1. EtOH adsorbed on bare Cu(100), coverage 0.99 per nm², intact: r²SCAN+rVV10 total Bader charge summed over the adsorbate atoms, net of nuclear charge -0.01 e, work function shift upon adsorption -0.76 eV
2. amorphous InGaZnO4 (cooled at 3 K/ps), Zn atom (neighbours O at 1.93, 1.99, 2.02 and 2.03 Å; nearest metal Zn at 3.03 Å; 2.16 Å from the defect) at an O vacancy (charge +2; the missing O was bonded to 2 Ga and 2 Zn; nearest metals Ga at 2.1 Å, Zn at 2.2 Å, Zn at 2.3 Å, Ga at 2.3 Å and In at 3.4 Å): HSE06 on r²SCAN geometries (remark: such values missed their lab check; a learned potential made the glass) ⁶⁷Zn quadrupole coupling constant (C_Q) 23.8 MHz, η (EFG) 0.32
3. CO adsorbed on an α-cristobalite SiO$_{2}$(101) slab carrying 4.9 F per nm², 0.61 intact molecules per nm²: r²SCAN+rVV10 total Bader charge summed over the adsorbate atoms, net of nuclear charge 0.01 e, vacuum level shift ΔE$_{vac}$ due to adsorption -0.04 eV
4. CoAl in Pm-3m, freestanding 3.99 nm thick membrane with (110) surface orientation, made, at 300 K, for charge transport in the [001] direction in a slab of 20 atomic planes: r²SCAN on rescaled PBEsol geometries (remark: not checked against measurements) ballistic conductance per width G/W at -0.2 eV relative to the Fermi level 22.0 G₀/nm, ballistic conductance per width G/W at -0.1 eV relative to the Fermi level 23.2 G₀/nm, ballistic conductance per width G/W at +0.1 eV relative to the Fermi level 26.4 G₀/nm, ballistic conductance per width G/W at +0.2 eV relative to the Fermi level 34.3 G₀/nm
5. surface decomposition of SiHF* to SiH* + F* on the Si termination of Mo$_{3}$Si(110): r²SCAN+rVV10//rev-vdW-DF2 (remark: not checked against measurements) reaction energy at infinite separation of the adsorbed species 0.19 eV
6. bond scission of adsorbed CH$_{3}$NH that gives CH$_{2}$NH* and H* on ruthenium (0001): rev-vdW-DF2 (remark: not checked against measurements) reaction energy at infinite separation of the adsorbed species -0.25 eV
7. Hf$_{0.5}$Zr$_{0.5}$O$_{2}$ (Pca2₁) doped with Ti at 6.25% of the cation sublattice, Hf$_{15}$Zr$_{15}$Ti$_{2}$O$_{64}$ SQS supercell, one configuration, matched to the polar phase's (001) plane at -2% biaxial strain, own lowest-energy orientation: r²SCAN+rVV10 ECN(O) 3.4, average first-shell bond length of O 2.124 Å
8. GaN, As substituting for N next to F substituting for N (As$_{N}$–F$_{N}$), lowest formation energy configuration for each q: DD-r²SCAN (remark: not checked against measurements) relaxation volume in charge state +2 with the Fermi level at the valence band maximum 22.8 Å³, relaxation volume ΔV$_{rel}$ of the +2 charge state, Fermi energy at the conduction band edge 34.9 Å³, ∂E^f/∂ε$_{biax}$, (001) plane, tensile ε > 0, q = +2, E$_{F}$ = VBM -538 meV/%, strain sensitivity of the defect formation energy under [100] uniaxial tensile stress, signed minimum over orientations (q = +2, Fermi level at VBM) -189 meV/%, maximum strain derivative of the defect formation energy over orientations, uniaxial tension along [100], charge state +2, Fermi level at the VBM -166 meV/%
9. NiSi in Pmmn, cell setting with a < b < c: PBEsol + Boltzmann transport with electron-phonon scattering (remark: the same calculation in r2SCAN missed its lab check on Hall coefficients for a constant mean free path) ordinary R$_{H}$ at 295 K (H ∥ a, low-field limit, negative if electron-like) 1.26 ×10⁻¹⁰ m³/C, ordinary Hall coefficient for B ∥ b and ω$_{cτ}$ ≪ 1 at 295 K (R$_{H}$ < 0 for electrons) -1.77 ×10⁻¹⁰ m³/C, low-field ordinary Hall coefficient R$_{H}$ at 295 K for B ∥ c 1.36 ×10⁻¹⁰ m³/C, ordinary R$_{H}$ at 295 K (low-field limit, directional average, negative if electron-like) 0.281 ×10⁻¹⁰ m³/C, phonon-limited μ$_{H}$ at 295 K (from directional averages) 3.1 cm²/(V s)
10. elementary step Al(CH$_{3}$)Br$_{2}$* + * → AlBr$_{2}$* + CH$_{3}$* on Al-terminated Al$_{3}$Ta(110): RPBE//rev-vdW-DF2 (remark: this method puts whole depositions too far uphill) reaction energy at infinite separation of the adsorbed species 0.46 eV
11. bare MgO(100), Si atom (bonded to 4 Cl, and to O of the surface) of intact adsorbed SiCl4, coverage 0.71 per nm²: r²SCAN+rVV10 (remark: a bond of the surface opens) d(Si–Cl) 2.18 Å, Si–O bond length to the surface 1.65 Å, z − z(top heavy atom of the adsorbate-free surface) 2.2 Å
12. wet-chemical oxidation of the Si-C bond in a SiOCH low-k dielectric (Si(OH)$_{3}$-CH$_{3}$ cluster) by aqueous H$_{2}$SO$_{5}$, extra explicit H2O: 3, etchant: 1 M and preassociated, oxidation: multistep: LC-ωPBE-D3(BJ)/SMD//B3LYP-D4 (remark: this method missed its lab check) Gibbs free energy of association of the separated reactants into the reactant complex at 25 °C 13.2 kJ/mol, Gibbs free energy of the first transition state (Si-O bond formation and 2 H transfers) relative to the separated reactants at 25 °C 73.4 kJ/mol, Gibbs free energy change for forming the intermediate adduct from the separated reactants at 25 °C 60.5 kJ/mol, Gibbs energy of the second transition state relative to the separated reactants (C-O forms, Si-C breaks, O-O breaks and 2 H transfers, 25 °C) 179.4 kJ/mol, ΔG$_{PC}$ relative to isolated reactants (T = 25 °C) -336.1 kJ/mol